Calculated properties

We ran r2SCAN meta-GGA on La2Pt4CuSi3 [P-4m2] and found that its mean interband ε2 from 800 to 2500 nm is 31.